DFT results

InGaZnO₄ quenched into the amorphous state at 3 K ps⁻¹, In atom (bonded to 6 O; 3.60 Å from the defect) at interstitial H (charge +1; as a hydroxyl; nearest metals Ga at 2.3 Å, Ga at 2.7 Å, In at 2.8 Å, Zn at 2.9 Å and In at 3.0 Å) by r²SCAN (remark: such values missed their lab check, which had only other elements; a learned potential made the glass; includes a lasting rearrangement of the glass) -> ¹¹⁵In nuclear quadrupole coupling constant (C_Q) 202 MHz, quadrupole asymmetry parameter η 0.43